DFT results

Calculations on Hf5TaC4 (hafnium tantalum carbide) (P-3m1) with WC (remark: doubtful: the k-mesh, or the interpolation on it, may be too coarse) yield a density of states within about 0.2 eV of the Fermi level of 0.357 states/eV per atom.

Calculations on AlCu (Pm-3m) with WC yield a density of states within about 0.2 eV of the Fermi level of 0.340 states/eV per atom and a mean Fermi velocity of 9.536 10⁵ m/s.

Calculations on NiAl4 (C2/m) (at 5 GPa) with PBE yield a density of states within about 0.2 eV of the Fermi level of 0.362 states/eV per atom.

With PBE, we obtain for RbYAl8 (C2/m) (on the lattice of KYAl8) a density of states within about 0.2 eV of the Fermi level of 0.268 states/eV per atom.

Calculations on Si4C3Ge (Amm2) with r2SCAN+rVV10 yield a density of states within about 0.2 eV of the Fermi level of 0.092 states/eV per atom.

With PBEsol, we obtain for PdAuSn8 intermetallic (C222) (+2% (001) biaxial strain) (remark: doubtful: the k-mesh, or the interpolation on it, may be too coarse) a density of states within about 0.2 eV of the Fermi level of 0.432 states/eV per atom.

Calculations on AgPd2Sb2 (silver palladium antimonide) (P-3m1) (2 GPa) with LDA yield a density of states within about 0.2 eV of the Fermi level of 0.410 states/eV per atom.

With LDA, we obtain for an isolated sheet of ordered NbSe0.5Te1.5 (uniaxial ε = +1.6% along the shortest lattice translation) a density of states within about 0.2 eV of the Fermi level of 0.896 states/eV per atom.

Calculations on TiWAl intermetallic (Fmm2) with PBEsol yield a density of states within about 0.2 eV of the Fermi level of 0.819 states/eV per atom.

With PBEsol, we obtain for ZnB2CSi (Pmn21) a density of states within about 0.2 eV of the Fermi level of 0.114 states/eV per atom.

Calculations on Sc2Mn2N3Cl3 (P-6m2) with r2SCAN yield a density of states within about 0.2 eV of the Fermi level of 0.139 states/eV per atom, a spin polarisation near the Fermi level of 39.52 % and a largest spin moment on one atom of 3.751 μB.

Calculations on MnFePtCo5 intermetallic (Pmmm) with SCAN yield a density of states within about 0.2 eV of the Fermi level of 0.557 states/eV per atom, a spin polarisation near the Fermi level of -45.01 % and a largest spin moment on one atom of 3.624 μB.

Calculations on ZrSi (zirconium silicide) (Pnma) (using the TiSi cell parameters) with LAK yield a density of states within about 0.2 eV of the Fermi level of 0.192 states/eV per atom.

Calculations on Ni2In-type Co2Ge (5 GPa) with r2SCAN yield a density of states within about 0.2 eV of the Fermi level of 0.871 states/eV per atom.

With PBE, we obtain for ordered W0.5Mo0.5Pt (Pm) a density of states within about 0.2 eV of the Fermi level of 0.762 states/eV per atom.

With LDA, we obtain for GeSi3C4 (Pmm2) a density of states within about 0.2 eV of the Fermi level of 0.182 states/eV per atom.

Calculations on fcc YH3 (-2.4% (001) biaxial strain) with AM05 yield a density of states within about 0.2 eV of the Fermi level of 0.077 states/eV per atom, an energy relative to the unstrained cell of 0.456 meV/atom and a mean in-plane stress, positive in tension of -0.883 GPa.

Calculations on ordered PbSi1.5Ge0.5C2 (P3m1) (+1.5% (0001) biaxial strain) with r2SCAN+rVV10 yield a density of states within about 0.2 eV of the Fermi level of 0.155 states/eV per atom.

With PW91, we obtain for YFe5 intermetallic (P6/mmm) a density of states within about 0.2 eV of the Fermi level of 0.880 states/eV per atom, a spin polarisation near the Fermi level of 2.21 % and a largest spin moment on one atom of 1.977 μB.

Calculations on CuIn intermetallic (P4/mmm) (input structure in space group P4/mmm) with LDA yield a density of states within about 0.2 eV of the Fermi level of 0.368 states/eV per atom and a mean Fermi velocity of 11.18 10⁵ m/s.

Calculations on ErNbO4 (I-4m2) with PBEsol yield a density of states within about 0.2 eV of the Fermi level of 1.635 states/eV per atom, a spin polarisation near the Fermi level of -100 % and a largest spin moment on one atom of 2.844 μB.

Calculations on ZrMoN2 (zirconium molybdenum nitride) (P-3m1) with LDA (VWN) yield a density of states within about 0.2 eV of the Fermi level of 0.327 states/eV per atom.

With PBEsol, we obtain for C15 HfV2 (Fd-3m) (-1% biaxial strain in the (001) plane) a density of states within about 0.2 eV of the Fermi level of 2.085 states/eV per atom, an energy relative to the unstrained cell of 0.141 meV/atom and a mean in-plane stress, positive in tension of -0.266 GPa.

With LDA, we obtain for NbMn2Al intermetallic (Fm-3m) (-0.5% (001) biaxial strain) a density of states within about 0.2 eV of the Fermi level of 0.851 states/eV per atom, a mean Fermi velocity of 2.253 10⁵ m/s, a spin polarisation near the Fermi level of -82.09 % and a largest spin moment on one atom of 1.086 μB.

With AM05, we obtain for LaNi2P2 (I4/mmm) (+3.6% shear strain between [110] and [001]) a density of states within about 0.2 eV of the Fermi level of 0.386 states/eV per atom.

Calculations on a sheet of In2Te3 (on the lattice of Sb2Te3) with PBE (remark: doubtful) yield a density of states within about 0.2 eV of the Fermi level of 0.397 states/eV per atom.

Calculations on Fe2PtPd intermetallic (Pmmm) with PBEsol yield a density of states within about 0.2 eV of the Fermi level of 0.691 states/eV per atom, a spin polarisation near the Fermi level of -49.48 % and a largest spin moment on one atom of 2.969 μB.

With PBE, we obtain for Hf6BSn2 (P-62m) (using the Ti6BSn2 cell parameters) a density of states within about 0.2 eV of the Fermi level of 0.498 states/eV per atom.

Calculations on Cu2Bi2AsNCl2 (R3m) (1.5 GPa) with rev-vdW-DF2 yield a density of states within about 0.2 eV of the Fermi level of 0.539 states/eV per atom.

Calculations on KLaBi intermetallic (I4/mmm) with PBE yield a density of states within about 0.2 eV of the Fermi level of 0.637 states/eV per atom.

With PBEsol, we obtain for RuNiAl4 intermetallic (I4/mmm) (-0.5% (001) biaxial strain) a density of states within about 0.2 eV of the Fermi level of 0.463 states/eV per atom, an energy relative to the unstrained cell of 0.699 meV/atom and a mean in-plane stress, positive in tension of -1.351 GPa.

Calculations on CsCl-type CaPd (Pm-3m) with PBE yield a density of states within about 0.2 eV of the Fermi level of 0.396 states/eV per atom.